Calculated properties

* monoclinic CaCd₂Te₃ (Cc): r2SCAN+rVV10 bulk modulus 36 GPa